MS1 run on PtTa7 (I4/mmm, #139) finished: ΔHf = -0.2 eV atom⁻¹
optB88-vdW run on cubic antiperovskite AuCa3N finished: ΔHf = -0.9 eV atom⁻¹
LDA run on SbAs2P9 (P1) (remark: doubtful: it includes the strain energy of another functional's geometry) finished: ΔHf = 0.1 eV atom⁻¹
SOGGA11 run on Sr2TlGa3P4 (Cm) finished: ΔHf = -0.6 eV atom⁻¹
PBEsol run on AlZn3Ni4 (I4/mmm, #139) finished: ΔHf = -0.4 eV atom⁻¹
PET-OMat-S (machine-learned potential) run on NiPdScMg (F-43m, #216) finished: ΔHf = -0.6 eV atom⁻¹
r²SCAN-L run on Ni3YSi2 (Cmmm, #65) (remark: doubtful: it includes the strain energy of another functional's geometry) finished: ΔHf = -0.6 eV atom⁻¹
r2SCAN run on In2Ni (I4/mcm, #140) finished: ΔHf = -0.1 eV atom⁻¹
MACE-MPA-0 (machine-learned potential) run on ordered CdSn0.5Si0.5P2 (I-42m, #121) finished: ΔHf = -0.2 eV atom⁻¹
r²SCAN+SOC run on Hf3Zr3C (P1) finished: ΔHf = -0.3 eV atom⁻¹
SCAN run on ZnAgSrSi2 (I-4m2, #119) finished: ΔHf = -0.3 eV atom⁻¹
SCAN run on Au2ScCdSi2 (P-6m2, #187) (remark: doubtful: it includes the strain energy of another functional's geometry) finished: ΔHf = -0.5 eV atom⁻¹
r²SCAN+rVV10 run on WTi3SSe7 (Pm, #6) finished: ΔHf = -1.0 eV atom⁻¹
PBEsol run on K2AgF3 (Immm) finished: ΔHf = -2.1 eV atom⁻¹
HSE06 run on Gd6As2PSb3 (C2/m, #12) finished: ΔHf = -1.5 eV atom⁻¹
r²SCAN+rVV10 run on Zn2AuNiSr (Cmcm, #63) finished: ΔHf = -0.3 eV atom⁻¹
MACE-MPA-0 (machine-learned potential) run on PbHg4Se5 (Imm2) finished: ΔHf = -0.2 eV atom⁻¹
RPA@r²SCAN run on BeMgSbH (P3m1, #156) finished: ΔHf = -0.1 eV atom⁻¹
SevenNet-l3i5 (machine-learned potential) run on OsCs2O2F4 (C2/m, #12) finished: ΔHf = -2.1 eV atom⁻¹
PET-OMAD-S (machine-learned potential) run on Ga2Al2As3P (R3m) finished: ΔHf = -0.4 eV atom⁻¹
PBEsol run on Ti2Ba3Se6 (I4/mmm, #139) finished: ΔHf = -1.6 eV atom⁻¹
vdW-DF-C09 run on BiYNa2Te4 (P2/m, #10) finished: ΔHf = -1.0 eV atom⁻¹
LDA run on HgCa4O5 (I4/m, #87) finished: ΔHf = -3.0 eV atom⁻¹
PET-OMat-S (machine-learned potential) run on NiRhNb (P6_3/mmc, #194) finished: ΔHf = -0.3 eV atom⁻¹